DFT results

Compound  Symmetry  Method  Permittivity at 633 nm (ε1)  Permittivity at 633 nm (ε2)
Hf$_{3}$TiAs$_{4}$  P3m1, No. 156  r²SCAN  -2.1  17
Ca$_{2}$IrPdN  P4/mmm, No. 123  r²SCAN  -5.4  12
La2Ni2SbAs  P-6m2  r²SCAN  2.8  17
AmTc$_{2}$O$_{8}$  P$\bar{3}$m1, No. 164  r2SCAN+rVV10  4.3  0.47